DFT results

gas-phase dissociation MoCl2(NCMe)2 → MoCl(NCMe)2 + Cl, NCMe: acetonitrile | r2SCAN-D4//ωB97X-D3(BJ) (remark: not checked against measurements) | BDE at 0 K 4.55 eV